We ran DFT (r2SCAN) on CdZnRu₄Y₆ (P4/mmm, #123) (P = 1 GPa) and found that its average volume per atom is 20.9 A^3/atom. When InFeSc₂ (P4/mmm, #123) is calculated with DFT (LDA), the average DOS within approximately ±0.2 eV of the Fermi level is 0.420 states/eV per atom and the average Fermi velocity is 4.333 10⁵ m/s.